First-principles data

[r2SCAN] HgZr(AsO4)2 (C2/m, no. 12): number of electrons in occupied 5d states per Hg atom = 9.7, band center ε_5d − E_VBM of occupied Hg states = -4.81 eV, number of electrons in occupied 4d states per Zr atom = 1.7, band center ε_4d − E_VBM of occupied Zr states = -3.52 eV, number of electrons in occupied 4s states per As atom = 0.5, band center ε_4s − E_VBM of occupied As states = -8.57 eV